Within HSE06 on r2SCAN geometries, a Zn atom (bonded to 4 O; 3.31 Å from the defect) at an O vacancy (charge +2; the missing O was bonded to 2 In and 2 Zn; nearest metals Zn at 1.7 Å, In at 2.2 Å, In at 2.3 Å, Zn at 2.9 Å and Zn at 3.2 Å) in amorphous In-Zn mixed oxide with a molar In-to-Zn ratio of 1:2 (remark: such values missed their lab check; a learned potential made the glass) is found to have a ⁶⁷Zn quadrupole coupling C_Q (eQV_zz/h) of 25.7 MHz.
A silicon-for-yttrium substitution (Si_Y) in cubic yttrium oxide [Ia-3, No. 206] (6-coordinate Y site, mean Y–O bond length 2.28 Å, spin-only moments 1 μB (charge 0) and 0 μB (charge -1), charge -1 in a higher-lying local minimum) was studied in HISS (remark: one charge is never the lowest (negative U)), where its offset ΔQ of the potential energy curve minima for charge states 0 and -1 equals 2.48 amu^½ Å and its largest single-atom relaxation between charge states 0 and -1 equals 0.15 Å.
A C atom (bonded to 3 H and C) of gaseous N,N'-dimethylacetamidine (HMe-amd) (isolated, in vacuum) was studied in CCSD(T) with a fixed core hole on r2SCAN+rVV10 geometries, where its C 1s binding energy shift relative to C bonded to 4 H in gas-phase CH4 equals 0.13 eV.
Within DD-PBE0 on HSE06 geometries, the zirconium–vacancy complex (Zr_Hf–V_O) in monoclinic hafnium oxide [P2_1/c, No. 14] (charge +1, spin 1/2, on the O site with 3 Hf at a mean 2.08 Å, about C1 symmetry, nucleus: Hf with 7 O at 2.05 to 2.25 Å, 3.4 Å from the atom with the most spin) is found to have a N↑ − N↓ in the atom's Voronoi cell of 0.004 electrons.
A C atom (bonded to H and 2 C; one of 5 alike) of intact adsorbed aniline on amorphous Al2O3 with 7.2 F per nm² (coverage 0.90 per nm²) was studied in PBEsol ΔSCF on r2SCAN+rVV10 geometries (remark: not checked against measurements; one small patch, and a learned potential made the glass; the surface is metastable, as it has a lower form; a bond of the surface opens), where its C 1s XPS chemical shift vs. C bonded to H and 2 C in gaseous aniline, mean of 5 such atoms equals 0.92 eV.
N_C near the interface of SiO2 with the polar (0001) and (000-1) faces of 4H-SiC (4H-SiC(0001) Si-face/SiO2, interface no. 1, 3.9 Å on the semiconductor side) was studied in HISS (remark: one site in one model; one charge is only metastable; the same calculation in HSE06 missed its lab check), where its thermodynamic transition level ε(+1/0) relative to the 4H-SiC valence band maximum equals 3.73 eV.
Within RPBE//rev-vdW-DF2, the reaction SiN(C(CH3)(NCH3))(CH3)* → Me-amd* + Si* on Ni/Si-terminated NiSi(010) (axes b < a < c) (Me-amd: N,N'-dimethylacetamidinate) is found to have an ETS − EIS, with the adsorbed reactant as initial state of 0.57 eV.
Cl diffusion along the Σ13 (431)[-111] symmetric tilt grain boundary in bcc Mo was studied in RPBE (remark: the same calculation in r2SCAN missed its lab check), where its excess energy of Cl on a substitutional site over the most favorable Cl configuration there equals 0.08 eV, its energy difference between the substitutional Cl–vacancy pair on Mo sites and the most stable state of Cl there equals 0.35 eV and its relative stability of the Cl interstitial/interstitialcy (energy above the lowest-energy Cl state there) equals 0.00 eV.
Within rev-vdW-DF2, an ordered monolayer of the thiol C6H6S (R-SH → RS* + ½ H2, R = phenyl) on clean RuAl(110) surface (grafting density 3.99 molecules/nm², 2 per simulation cell) (remark: r2SCAN+rVV10's magnetism here may be an artefact; a ring has leant over, and binds through its carbons) is found to have a mean number of adsorbate–substrate bonds of 6.5 per molecule, an average C(molecule)–Ru(surface) bond distance of 2.26 Å, a C(molecule)–Al(surface) bond length of 2.24 Å, an average S(molecule)–Ru(surface) bond distance of 2.33 Å and an average S(molecule)–Al(surface) bond distance of 2.45 Å.
Within HSE06, the boron–hydrogen complex (B_C–H_i) in cubic diamond (carbon) (total magnetic moment 0 μB for q = 0 and 1 μB for q = -1) (remark: the pair isn't bound at some charges; such energies were too low in their lab check) is found to have a vertical photoionisation energy for electron release from charge state -1 of 2.69 eV and a vertical emission energy for radiative hole capture at charge state -1 of 2.61 eV.
Within PBE0-D3(BJ)//ωB97X-D3(BJ), the gas-phase abstraction Ti(CH3)Cl3 + SiCl3 → Ti(CH3)Cl2 + SiCl4 (remark: the same calculation in ωB97M-V missed its lab check on transition metals' reaction enthalpies) is found to have a heat of reaction ΔH at 298 K of -44.1 kJ/mol.
Within PBEsol, the polar Pca2₁ phase of Hf0.5Zr0.5O2 with 12.5 cat.% Ga and compensating vacancies on 3.12% of O sites ((111) film, εxx = εyy = +2%, single SQS cell (Hf14Zr14Ga4O62), lowest unconstrained switching pathway found, 32 f.u. switched) (remark: not checked against measurements; the polar phase is strongly distorted) is found to have a transition-state energy for polarization switching, relative to the initial polar state of 52.8 meV per formula unit.
Br + SiH3N(CH3)2 → HBr + SiH3N(CH2)(CH3) (abstraction, gas phase) was studied in ωB97X-D3(BJ), where its 298 K reaction entropy at 1 bar equals 35.4 J/(mol K) and its ZPE contribution to the enthalpy of reaction equals -20.5 kJ/mol.
A Ga atom (bonded to 5 O; 2.91 Å from the defect) at interstitial H (charge +1; as a hydroxyl; nearest metals In at 2.5 Å, In at 2.7 Å, Ga at 2.7 Å, In at 2.7 Å and In at 2.9 Å) in amorphous In-Ga oxide (In:Ga = 2:1) was studied in r2SCAN (remark: such values missed their lab check; a learned potential made the glass), where its nuclear quadrupole coupling constant C_Q of ⁷¹Ga equals 15.1 MHz and its quadrupolar asymmetry parameter ηQ equals 0.85.
an extra Au atom in amorphous SiO2 (charge 0, mean over cells' lowest sites) was studied in r2SCAN+rVV10 on r2SCAN geometries (remark: not checked against measurements; a learned potential made the glass), where its solution energy with bulk gold as the reference state equals 3.14 eV and its E_sol (ref. free Au atom) equals -0.67 eV.
Within r2SCAN, an O atom (bonded to 2 In and 2 Zn; 2.40 Å from the defect) at an O vacancy (charge +2; the missing O was bonded to 3 In and 1 Zn; nearest metals Zn at 2.2 Å, In at 2.4 Å, In at 2.5 Å, In at 2.6 Å and In at 3.0 Å) in amorphous phase of In-Ga-Zn-O with 5:1:3 cation stoichiometry (remark: not checked against measurements; a learned potential made the glass; without the cell's charged background, about 0.2 eV higher per unit of positive charge; with the core hole its sign may differ) is found to have an O 1s binding energy shift in the initial-state approximation, relative to the O mean in the pristine film of 0.83 eV and an O 1s BE shift (initial state only, same atom, defective minus pristine) of 0.21 eV.
Within rev-vdW-DF2, Cu(hfac)(vtms) adsorbed on Al/Cu-terminated η2-CuAl(001) (axes b < c < a) (hfac: hexafluoroacetylacetonate, vtms: vinyltrimethylsilane, SiC5H12) is found to have an adsorption zero-point energy difference, adsorbed minus free state of -0.06 eV, a Bader charge on the adsorbate (net) of -2.17 e, an adsorbate-induced work function change, one adsorbate per 1.48 nm² of 0.17 eV and a highest harmonic vibrational frequency of the adsorbate of 3097 cm⁻¹.
The aluminum–hydrogen complex (Al_Zr–H_i) in HZO (HfZrO4) [Pc, No. 7] (net magnetization 1 μB (q = -1), 0 μB (q = -2), metastable geometry for q = -2) was studied in HSE06 (remark: one charge is never the lowest (negative U); such barriers missed their lab check, and real ones can be far lower), where its classical electron trapping barrier from configuration-coordinate potential energy curves, defect charge -1 before capture equals 0.16 eV.
2H-WS2 (P63/mmc) with 6.25% of the S atoms replaced by Cl (2.3×10²¹ cm⁻³) (3D bulk layered phase, charge-neutral ordered dopants, undoped r2SCAN+rVV10 cell, 3m dopant site, no spin-orbit) was studied in HSE06 on r2SCAN+rVV10 geometries (remark: not checked against measurements), where its calculated EC − EV of the undoped host equals 1.576 eV.
Within r2SCAN+rVV10, an unsupported 6-cation-layer (100) slab cleaved from ferroelectric o-Hf0.5Zr0.5O2 (Pca21) (polar axis ∥ c, Hf–Zr alternating planes, 1×2 cell, bare, 2 Sm on Hf and 1 V_O per 51 Å² cell, dopants at the outermost cation layer of the lower-vacuum-level face (as found before doping)) (remark: not checked against measurements; the doped film is only metastable; the k-mesh can miss a band edge; 4f levels left out) is found to have an ionisation energy at the face with the higher vacuum level before doping of 7.59 eV, an ionization energy of the face with the lower pre-doping vacuum level of 6.04 eV, an EA, face with the higher undoped vacuum level of 3.63 eV, an EA on the side with the lower vacuum level before dopant incorporation of 2.09 eV and a calculated VBM–CBM gap (counting any surface states) of 3.96 eV.
Within r2SCAN, boron trapped by the aluminum vacancy in AlMo3 [Pm-3n, No. 223] (B coordinated by 12 Mo) is found to have a shortest boron-molybdenum distance of 2.70 Å and a d(B–V_Al) with the vacancy at the nearest ideal Al site of 0.00 Å.
Within r2SCAN on HSE06 geometries, the oxygen–sulfur complex (O_P–S_P) in gallium phosphide (GaP) (charge +1, spin 1/2, about Cs symmetry, nucleus: S with 4 Ga at 2.42 to 2.46 Å, part of the defect, 2.46 Å from the atom with the most spin) (remark: this charge is never the stable one) is found to have a ³³S nuclear quadrupole coupling constant of 2.01 MHz and a N↑ − N↓ in the atom's Voronoi cell of 0.059 electrons.
Within HSE06, Ti on Zr's site next to a vacancy of O in monoclinic ZrO2 [P21/c] (charge -1, spin 1/2, on the O site with 3 Zr at a mean 2.09 Å, about C1 symmetry, nucleus: Zr with 6 O at 2.04 to 2.29 Å, 3.36 Å from the atom with the most spin) (remark: hardly checked against measurements for such a metal; the isotropic part is numerically unsure by about 3 MHz; the isotropic part lacks core polarization) is found to have a ⁹¹Zr isotropic hyperfine coupling constant of 16.1 MHz.
The open step along [11-2] on the (111) surface of CoSi2 (fluorite structure, unreconstructed, terrace ending in a whole Si-Co-Si layer, one layer high, from the vicinal (597) surface with terraces 13.2 Å wide, second lowest-energy edge termination in PBEsol at midway chemical potentials, whose least coordinated atom is Si with 5 neighbours, stoichiometric) was studied in RPBE on rescaled PBEsol geometries (remark: the same calculation in r2SCAN+rVV10 missed its lab check), where its formation energy per step-edge period equals 1480 meV and its step energy per unit length equals 224.4 meV/Å.